Calculated properties

| compound | space group | method | energy above the rivals' mixture by the RPA [meV per atom] |
|---|---|---|---|
| A-site-ordered quadruple perovskite PbHg₃Ti₄O₁₂ | Im-3, #204 | the RPA on the rivals' mixture (on r2SCAN's orbitals) | 24 |